Al$_5$CoTe$_3$O$_{18}$ [Cmm2, orthorhombic] | r2SCAN meta-GGA | B$_0$ 230 GPa
Hf5MoN6 [C2/m] | r2SCAN meta-GGA | B$_0$ 284 GPa
YCo2Si2 [C2/m] | r2SCAN meta-GGA | B$_0$ 135 GPa
WMoTc2 [Fm-3m] | r2SCAN meta-GGA | B$_0$ 308 GPa